dissociation of adsorbed HF into adsorbed F and H on Si-terminated CoSi2(111) | RPBE//rev-vdW-DF2 | activation barrier from the adsorbed reactant: 0.48 eV | energy of the transition state relative to the gas-phase reactant: 0.38 eV
Ge, monovacancy neighboring a substitutional Sb atom (VGe–SbGe), total magnetic moment 1 μB for q = -2 and 0 μB for q = -3 | HISS (remark: such values missed their lab check) | vertical emission energy if radiative (electron capture at charge -2): 0.19 eV | vertical photoionization energy (electron release from charge -3): 0.40 eV | vertical emission energy if radiative (hole capture at charge -3): 0.66 eV | vertical photoionization energy (hole release from charge -2): 0.87 eV
an O dangling bond (backed by two Hf) near the interface of amorphous HfO2 on monolayer WSe2, 1.2 Å into the amorphous HfO2 from interface 2 | HSE06+D3(BJ) (remark: one site in one model; one charge is only metastable; this method missed its lab check) | transition level above valence band of monolayer WSe2 (+1/0): -0.01 eV | transition level above valence band of monolayer WSe2 (+1/-1): -0.35 eV | transition level above valence band of monolayer WSe2 (0/-1): -0.69 eV
Sb adatom on free-standing graphene with a divacancy, as adsorbed | r2SCAN+rVV10 (remark: this method missed its lab check) | distance from the sheet's mid-plane: 1.12 Å
amorphous In-Ga-Zn oxide (In:Ga:Zn = 10:1:1), O atom (bonded to 4 In; 3.75 Å from the defect) at an O vacancy (charge +2; the missing O was bonded to 4 In; nearest metals In at 2.2 Å, In at 2.5 Å, In at 2.6 Å, In at 2.6 Å and In at 3.7 Å) | LAK on r2SCAN geometries (remark: such values missed their lab check; a learned potential made the glass) | quadrupole coupling C_Q of ¹⁷O: -1.47 MHz
reaction SiH2N(CH3)2* → N(CH3)2* + SiH2* on Si/Ti-terminated C54-TiSi2(131) (axes a < b < c) | RPBE//rev-vdW-DF2 (remark: not checked against measurements) | reaction energy (each species adsorbed separately): -0.10 eV
CuAl (space group C2/m, No. 12), Cu vacancy (VCu), site with mult. 2, site symm. 2/m, unit cell with beta = 125° | RPBE + dilute-defect thermodynamics with r2SCAN vibrations (remark: the same calculation in r2SCAN missed its lab check on diffusion in compounds) | log10 of the equilibrium concentration per lattice site at 400 °C (stoichiometric crystal): -5.3 | log10 of the equilibrium concentration per lattice site at 400 °C (0.2 at.% excess Al): -5.0 | log10 of the equilibrium concentration per lattice site at 400 °C (0.2 at.% excess Cu): -5.6
gas-phase reaction PdCp2 + H2O → PdCp(OH) + CpH | r2SCAN-D4//PBE0-D3(BJ) (remark: not checked against measurements; a ground state's spin is unsure) | reaction enthalpy at 298 K: 119.7 kJ/mol
O vacancy near the amorphous HfO2/amorphous InGaZnO4 interface, layer: amorphous InGaZnO4, distance from interface 1: 4.0 Å, bonded atoms: 3 Ga | TASK (remark: one site in one model; the glass itself may hold the carrier; includes a wider rearrangement of the stack; not converged with the cell's size; a lower structure may be missing; the same calculation in HSE06 missed its lab check) | transition level above valence band of amorphous InGaZnO4 (+2/0): 2.06 eV
Ti segregant at the coincidence interface between Cu(111) and β-Si3N4(0001), Cu-site substitutional solute 0.7 Å off the interface plane, 1 solute per 0.50 nm², 9:1 surface-cell ratio, 0° in-plane rotation, Si3N4 under -0.3% and -0.3% strain | r²SCAN (remark: not checked against measurements; an idealized interface, with no sites tried inside the Si3N4) | segregation energy from a substitutional site in bulk Cu (negative if bound): -0.85 eV
the gas-phase reaction VO(OEt)3 → VO(OEt)2 + OEt | r2SCAN-D4//PBE0-D3(BJ) (remark: not checked against measurements) | bond dissociation enthalpy at 298 K: 367.0 kJ/mol
bcc Mo(100) slab with one Al adsorbate atom per surface supercell, cell cross-section parallel to the surface: 159 Å² | r²SCAN (remark: the bare face reconstructs in this cell) | mean Mo-Al bond length between added atoms and the substrate: 2.70 Å